compound & symmetry & case & functional & remark & result \\
\hline
gas-phase oxidative addition of SiH$_2$Cl$_2$ to Ir(acac) to give Ir(SiH$_2$Cl)(acac)Cl & - & acac: acetylacetonate & r²SCAN-D4//ωB97X-D3(BJ) & the same calculation in ωB97M-V missed its lab check on transition metals' reaction enthalpies & 298 K reaction enthalpy -257.1 kJ/mol \\
bare (110)-oriented molybdenum surface & - & C atom (bonded to H, 2 C and Ru, and to Mo of the surface; C-C 1.52 to 1.53 Å, C-Ru 2.12 Å, C-surface Mo 2.29 Å; one of 2 alike) of intact adsorbed (benzene)(1,3-cyclohexadiene)ruthenium, 0.89 nm⁻² coverage & r²SCAN on r²SCAN+rVV10 geometries & partly dissociated, with a bond stretched by over 18% & ground-state Bader charge of C -0.27 e; Bader charge on C in the core-hole state, including the charge of the hole -1.06 e; change in adsorbate Bader electron population from the ground state to the core-hole state (overestimates electron transfer) 0.77; difference between the highest and lowest initial-state C 1s shifts of like atoms 0.17 eV \\
amorphous In$_2$O$_3$ & - & O atom (neighbours In at 2.09 Å (which has 5 O), In at 2.12 Å (5 O), In at 2.23 Å (7 O)), pristine structure from quench run 1, 1 eV line broadening, absolute energy scale set by the measured peak of ZnO & LAK with a full core hole on r²SCAN geometries & such values missed their lab check; a learned potential made the glass & X-ray absorption onset E$_{onset}$ at the O K edge (0.25 Mb criterion) 530.97 eV; centre of gravity of the oxygen K-edge X-ray absorption spectrum over 528–548 eV 538.49 eV; O K-edge XAS peak position (1st of 4 peaks) 532.8 eV; photon energy of O K-edge absorption peak 2 of 4 536.5 eV; position of the 3rd of 4 oxygen K-edge X-ray absorption peaks 539.4 eV; energy of the 4th of 4 peaks in the oxygen K-edge X-ray absorption spectrum 546.2 eV \\
Si(111) with one H on each top Si atom & - & etch step (*Si)SiCl3 + HCl(g) → *SiH + SiCl4(g) (HCl breaking the last Si-Si back bond), 1.15 nm² surface cell & HSE06-D3(BJ)//r²SCAN+rVV10 & r2SCAN+rVV10 missed its lab check on barriers & energy barrier from the adsorbed state 2.25 eV; transition-state energy relative to the separated reactants 2.02 eV; E$_a$,rev (from the adsorbed products) 2.50 eV; overall barrier including desorption (largest rise from any state to a later one) 2.25 eV \\
gaseous LaOF & - & name: fluorooxolanthanum & binary-encounter-Bethe (BEB) theory on Hartree-Fock orbitals with an ωB97M-V threshold & not checked against measurements; Hartree-Fock's electronic state may differ from DFT's & Maxwellian EII rate coefficient at kT_e = 2 eV 3.2e-16 m³/s; Maxwellian EII rate coefficient at kT_e = 3 eV 2.2e-15 m³/s; Maxwellian EII rate coefficient at kT_e = 5 eV 1.2e-14 m³/s; Maxwellian EII rate coefficient at kT_e = 10 eV 5.7e-14 m³/s \\
cubic MgO (magnesium oxide) & Fm$\bar{3}$m & O primary knock-on atom (PKA), primary knock-on atom with 6 bonds to Mg, given 35.7 eV of kinetic energy along [-0.38 0.53 1], 33° from head-on with a bonded neighbor, aimed 1.1 Å wide of the Mg atom 1.8 Å ahead, one 184-atom simulation at 0 K & PBEsol on r²SCAN geometries & not checked against measurements & total formation energy of the relaxed residual defects 9.31 eV \\
amorphous InGaZnO$_4$ surface bearing 6.9 OH groups per nm² & - & inhibitor layer of aniline (bound by aniline + OH* → C6H6N* + H2O), 1.16 nm² supercell & optB88-vdW//r²SCAN+rVV10 & r2SCAN+rVV10 missed its lab check on layers' densities and losses; one patch of a glass that a learned potential made; sensitive to the site; the slab has a lower form & stepwise reaction energy per added molecule for a coverage increase from 0 to 0.9 molecules/nm² -0.41 eV; stepwise reaction energy per added molecule for a coverage increase from 0.9 to 1.7 molecules/nm² -0.19 eV; stepwise reaction energy per added molecule for a coverage increase from 1.7 to 2.6 molecules/nm² -0.27 eV; stepwise reaction energy per added molecule for a coverage increase from 2.6 to 3.4 molecules/nm² -0.07 eV; stepwise reaction energy per added molecule for a coverage increase from 3.4 to 4.3 molecules/nm² 0.07 eV; stepwise reaction energy per added molecule for a coverage increase from 4.3 to 5.2 molecules/nm² 0.59 eV \\
monoclinic ZrO$_2$ & - & native Zr interstitial (Zr$_{\mathrm{i}}$), charge -1, spin 1/2, about C1 symmetry, nucleus: Zr with 7 O at 2.04 to 2.29 Å, 3.37 Å from the atom with the most spin & PBEsol on HSE06 geometries & hardly checked against measurements for such a metal; the orbital term is left out, and may be large; the isotropic part lacks core polarization & ⁹¹Zr anisotropic hyperfine coupling constant b (A∥ = a + 2b) -0.43 MHz \\
gas-phase ion-pair production with cation rearrangement (e⁻ + AsH(CF$_3$) → As(CF$_3$)⁺ + H⁻ + e⁻) & - & - & B2GP-PLYP-D3(BJ)//ωB97X-D3(BJ) & not checked against measurements & 0 K thermochemical limit for the reaction 10.96 eV \\
Si dangling bond back-bonded to three Si atoms near the SiO$_2$/Si(001) interface & - & located in Si, interface 2 at a distance of 0.8 Å & HSE06 hybrid DFT & one site in one model; this method failed its lab check & vertical charge transition level above the Si VBM (charge 0 → -1) 1.11 eV; ionic relaxation energy in charge state -1 after a vertical transition from charge state 0 0.29 eV; vertical charge transition level above the Si VBM (charge -1 → 0) 0.46 eV; ionic relaxation energy in charge state 0 after a vertical transition from charge state -1 0.36 eV; 1D configuration coordinate offset ΔQ, charge states 0/-1 2.5 amu^½ Å \\
(021) twinning interface in monoclinic HfO$_2$ & - & - & r2SCAN meta-GGA & not checked against measurements & work of separation 2.41 J/m2 \\
amorphous InGaZnO_x (In/Ga/Zn molar ratio 4/1/1) & - & O atom (bonded to 3 In; 1.87 Å from the defect) at interstitial H (charge -1; as a hydroxyl; nearest metals Ga at 2.3 Å, In at 2.4 Å, In at 2.6 Å, Zn at 2.7 Å and In at 2.7 Å) & r2SCAN meta-GGA & not checked against measurements; a learned potential made the glass; metals trap two of the electrons, and in HSE06 such forms are almost never as stable as charge +1; without the cell's charged background, about 0.2 eV higher per unit of positive charge; with the core hole its sign may differ & initial-state contribution to the O 1s binding energy shift from the average over O atoms in the defect-free film -0.07 eV; initial-state contribution to the O 1s binding energy shift, referenced to the same atom with no defect present 0.05 eV \\
aqueous conversion of [Fe(C2H6O7P2)(H2O)4] (octahedral, quintet, ligand bound by 2 phosphoryl O, protonated at alcohol O and phosphoryl O ×2) to [Fe(C2H6O7P2)(H2O)5] (octahedral, quintet, ligand bound by 1 phosphoryl O, protonated at alcohol O and phosphoryl O ×2) & - & balanced by liquid water; ligand, in any protonation state: 1-hydroxyethane-1,1-diphosphonate & r²SCAN-D4/SMD//B3LYP-D4 with no outer waters & not checked against measurements & change in standard Gibbs free energy at 25 °C 16.8 kJ/mol \\
isolated Mn atom on a suspended pristine 1H-WSe$_2$ monolayer & - & adsorption minimum, periodically repeated 81-atom sheet & HSE06+rVV10 on r²SCAN+rVV10 geometries & - & HOMO energy relative to the vacuum level on the atom's side -3.88 eV; LUMO energy relative to the vacuum level on the atom's side -3.44 eV \\
octafluorocyclobutane adsorbed on bare bixbyite Y2O3(111) & - & coverage 0.52 per nm², intact & r²SCAN+rVV10 & not checked against measurements & E$_{ads}$ (negative for stable adsorption) -0.70 eV \\
gas-phase reaction Al(CH3CH(CH2)CH3)2(EtCp) → AlH(CH3CH(CH2)CH3)(EtCp) + CH3C(CH2)CH3 & - & - & PBE0-D3(BJ) & the same calculation in ωB97M-V missed its lab check & ΔH_298K of reaction 109.1 kJ/mol; ΔS$_{reaction}$ (T = 298 K, P = 1 bar) 186 J/(mol K) \\